Calculated properties

According to MN12-L, substitutional lithium on the silver site (LiAg) (site 2 of 4) in Ag₅Al₃ intermetallic in I4mm, no. 107 (20% Li) has an electronic DOS in a window of about ±0.4 eV centered on the Fermi energy of 0.244 states/eV per atom.

According to PBEsol, substitutional iodine on the selenium site (ISe) (site 1 of 3) in magnesium zirconium selenide MgZr₄Se₈ in C2/m, no. 12 (1 in 16) has an electronic DOS in a window of about ±0.4 eV centered on the Fermi energy of 0.380 states/eV per atom.

At the optPBE-vdW level, Nb₁₂Al₃Sn intermetallic in Pmmm, no. 47 shows an electronic DOS in a window of about ±0.4 eV centered on the Fermi energy of 1.195 states/eV per atom.

According to PBEsol, a neutral vacant yttrium site (VY) in YCo₃Cu₂ intermetallic in P6/mmm, no. 191 (36-atom cell) has an electronic DOS in a window of about ±0.4 eV centered on the Fermi energy of 0.963 states/eV per atom, a spin polarisation near the Fermi level of -55.53 %, a M_tot per cell of 22.99 μ_B and a largest atomic spin magnetic moment of 1.442 μ_B.

At the HSE06 level, the chromium tin selenide Cr₄SnSe₈ in F-43m, no. 216 shows an electronic DOS in a window of about ±0.4 eV centered on the Fermi energy of 0.175 states/eV per atom, a spin polarisation near the Fermi level of 65.52 % and a largest atomic spin magnetic moment of 3.094 μ_B.

At the TASK level, Nb substituting for Ti in TiMnTe4 in P-3m1 (1 in 4) shows an electronic DOS in a window of about ±0.4 eV centered on the Fermi energy of 0.419 states/eV per atom, a spin polarisation near the Fermi level of 61.83 % and a largest atomic spin magnetic moment of 3.882 μ_B.

According to SOGGA, substitutional zinc on the aluminum site (ZnAl) (site 3 of 5) in Mo₂PtAl₉ intermetallic in R3, no. 146 (1 in 36) has an electronic DOS in a window of about ±0.4 eV centered on the Fermi energy of 0.408 states/eV per atom.

At the r2SCAN level, a neutral hydrogen interstitial (Hᵢ) in indium aluminum phosphide In₃AlP₄ in R-3m, no. 166 (32-atom cell) shows an electronic DOS in a window of about ±0.4 eV centered on the Fermi energy of 0.301 states/eV per atom.

At the SOGGA level, substitutional tungsten on the rhenium site (WRe) (11-fold site) in rhenium phosphide Re₃P₄ in P-1, no. 2 (1 in 15) shows an electronic DOS in a window of about ±0.4 eV centered on the Fermi energy of 0.410 states/eV per atom.

At the PBEsol level, neutral antisite zirconium on the hafnium sublattice (ZrHf) in hafnium zirconium germanide HfZrGe₂ in R-3m, no. 166 (28-atom cell) shows an electronic DOS in a window of about ±0.4 eV centered on the Fermi energy of 0.270 states/eV per atom.

According to r2SCAN, substitutional lithium on the gold site (LiAu) (next to 2 Ni and 6 Sn) in Ni₂Au₃CuSn₆ intermetallic in P-31m, no. 162 (1 in 9) has an electronic DOS in a window of about ±0.4 eV centered on the Fermi energy of 0.378 states/eV per atom.

According to PBEsol, CoPt2Ni in Pmm2 has an electronic DOS in a window of about ±0.4 eV centered on the Fermi energy of 1.242 states/eV per atom, a spin polarisation near the Fermi level of -45.08 % and a largest atomic spin magnetic moment of 1.936 μ_B.

According to r²SCAN+D3(BJ), a neutral hydrogen interstitial (Hᵢ) in Au₃Cu₅Sn₈ intermetallic in P-3m1, no. 164 (48-atom cell) has an electronic DOS in a window of about ±0.4 eV centered on the Fermi energy of 0.316 states/eV per atom.

According to PBEsol, LaY₃AgAu intermetallic in I4/mmm, no. 139 has an electronic DOS in a window of about ±0.4 eV centered on the Fermi energy of 1.060 states/eV per atom, a modulus of rigidity (Hill average) of 27.29 GPa, an isotropic Young's modulus in the Voigt–Reuss–Hill (VRH) scheme of 69.82 GPa, an enthalpy of mixing ΔH_mix from the P4/mmm end members LaY₃Ag₂ and LaY₃Au₂ of -2.465 meV atom⁻¹, a Hill-averaged Poisson ratio of 0.279 and a speed of sound (longitudinal, polycrystalline) of 3.434 km/s.

At the HSE06 level, a neutral carbon self-interstitial (Cᵢ) in C1 S5 Y5 in P-1, no. 2 (33-atom cell) shows an electronic DOS in a window of about ±0.4 eV centered on the Fermi energy of 0.116 states/eV per atom.

At the optPBE-vdW level, AgCu3In in P-1 shows an electronic DOS in a window of about ±0.4 eV centered on the Fermi energy of 0.294 states/eV per atom.

According to HSE06, Ta₂Ru intermetallic in Cmcm, no. 63 has an electronic DOS in a window of about ±0.4 eV centered on the Fermi energy of 0.499 states/eV per atom.

According to LDA, Ca₄Pt₂Pd intermetallic in R-3m, no. 166 has an electronic DOS in a window of about ±0.4 eV centered on the Fermi energy of 0.326 states/eV per atom.

At the PBEsol level, substitutional iron on the chromium site (FeCr) (site 1 of 2) in hafnium niobium chromium nitride HfNb₂Cr₂N₅ in R3m, no. 160 (1 in 8) (remark: doubtful) shows an electronic DOS in a window of about ±0.4 eV centered on the Fermi energy of 0.367 states/eV per atom, a spin polarisation near the Fermi level of -9.47 %, a M_tot per cell of 11.88 μ_B and a largest atomic spin magnetic moment of 2.019 μ_B.

According to optB88-vdW, Bi1 O6 Sb2 Y6 in Fmmm, no. 69 (remark: doubtful) has an electronic DOS in a window of about ±0.4 eV centered on the Fermi energy of 0.149 states/eV per atom.

At the mBEEF level, substitutional platinum on the nickel site (PtNi) in TiCoNiCu intermetallic in F-43m, no. 216 (1 in 8) shows an electronic DOS in a window of about ±0.4 eV centered on the Fermi energy of 0.527 states/eV per atom.

According to HSE06, substitutional carbon on the oxygen site (CO) in delafossite PdCoO₂ (1 in 14) has an electronic DOS in a window of about ±0.4 eV centered on the Fermi energy of 0.102 states/eV per atom, a spin polarisation near the Fermi level of -15.62 %, a M_tot per cell of 1.865 μ_B and a largest atomic spin magnetic moment of 0.369 μ_B.

According to optB88-vdW, substitutional hafnium on the aluminum site (Hf(Al)) (site 2 of 2) in D022 vanadium trialuminide (1 in 27) has an electronic DOS in a window of about ±0.4 eV centered on the Fermi energy of 0.365 states/eV per atom.

At the PBEsol level, a neutral vacant cobalt site (VCo) in Ta₂RuCo₃ intermetallic in P6₃/mmc, no. 194 (36-atom cell) shows an electronic DOS in a window of about ±0.4 eV centered on the Fermi energy of 1.213 states/eV per atom, a spin polarisation near the Fermi level of -3.18 %, a M_tot per cell of 4.101 μ_B and a largest atomic spin magnetic moment of 0.521 μ_B.

According to TASK, Nb₆RuAu intermetallic in Pm-3, no. 200 has an electronic DOS in a window of about ±0.4 eV centered on the Fermi energy of 0.716 states/eV per atom.

According to LDA, La₃Cu₂Zn₇ intermetallic in C2/m, no. 12 has an electronic DOS in a window of about ±0.4 eV centered on the Fermi energy of 0.622 states/eV per atom.

According to HSE06, a neutral hydrogen interstitial (Hᵢ) in Ba₂SrAg₆ intermetallic in P-31m, no. 162 (27-atom cell) has an electronic DOS in a window of about ±0.4 eV centered on the Fermi energy of 0.330 states/eV per atom.

At the vdW-DF2 level, substitutional ruthenium on the iridium site (RuIr) in IrGaAl₄ intermetallic in Fddd, no. 70 (1 in 4) shows an electronic DOS in a window of about ±0.4 eV centered on the Fermi energy of 0.343 states/eV per atom.

At the PBEsol level, substitutional cobalt on the aluminum site (Co(Al)) in V₃Al intermetallic in Pm-3n, no. 223 (1 in 8) shows an electronic DOS in a window of about ±0.4 eV centered on the Fermi energy of 1.369 states/eV per atom, a M_tot per cell of 0.000 μ_B and a largest atomic spin magnetic moment of 0.000 μ_B.

According to PBEsol, a neutral Hf-on-Cr antisite (site 1 of 3) in CrHfCN in P3m1 (48-atom cell) has an electronic DOS in a window of about ±0.4 eV centered on the Fermi energy of 0.464 states/eV per atom, a spin polarisation near the Fermi level of 46.72 %, a M_tot per cell of 23.67 μ_B and a largest atomic spin magnetic moment of 1.986 μ_B.

At the LDA level, the lanthanum cobalt palladium carbide La₂CoPdC in P4/mmm, no. 123 shows an electronic DOS in a window of about ±0.4 eV centered on the Fermi energy of 0.543 states/eV per atom.

At the r²SCAN+rVV10 level, substitutional gold on the rhodium site (AuRh) (10-fold site) in YRh₄Ga₆ intermetallic in P-6m2, no. 187 (1 in 12) shows an electronic DOS in a window of about ±0.4 eV centered on the Fermi energy of 0.391 states/eV per atom.